Calculated properties

At the transition-state theory on rev-vdW-DF2//r2SCAN+rVV10 level, the reaction Ru(acac)2(CO)2 → RuC12H14O6* (in which its C bonds to the surface's O; Ru(acac)2(CO)2 = bis(acetylacetonato)dicarbonylruthenium) on amorphous TiO$_2$ surface with an OH density of 4.1 nm⁻² (1.46 nm² cell, gas at 10 Pa) (remark: this method missed its lab check on sticking probabilities; a lower, reacted state exists; one patch of a glass that a learned potential made; with estimated vibrations) shows a log10[k(250 °C)/s⁻¹] for the adsorbed precursor state reacting of 2.6.